{"compound": "perovskite NaMgF₃", "space_group": "Pnma", "experiment": "refractive index = 1.364 (orthorhombic perovskite (neighborite), at 589 nm)", "method": "DFT (r2SCAN)", "lowest optical phonon at the zone centre (negative if imaginary) [cm⁻¹]": 99.95, "mean electronic relative permittivity": 1.902, "long-wavelength refractive index (mean over directions)": 1.379}
{"compound": "PtNiSi2", "space_group": "Pmc21", "system": "at 15 GPa", "method": "PET-OMAD-S (machine-learned potential)", "lowest optical phonon at the zone centre (negative if imaginary) [cm⁻¹]": 91.82}